{"formula": "Li2Na2Nb3O12Ta", "sg": "R3", "xc": "r2SCAN+D3(BJ)", "remark": "doubtful: the cell and its end members may not have kept one structure", "energy of mixing ΔE_mix (reference states: NaLiNb2O6 and NaLiTa2O6, both in space group R3) [meV atom⁻¹]": 1.430}